* Hf1 U2 (P6/mmm, #191): DFT (r2SCAN) formation energy per atom 0.08 eV atom⁻¹